Computed values

- InCo2Ti2 in P4/mbm: GGA-PBEsol N(E) within ~0.2 eV of EF 0.784 states/eV per atom